DFT results

We ran DFT (PBEsol) on TiGeO4 (I41/a) and found that its V/N is 9.4 Å3/atom.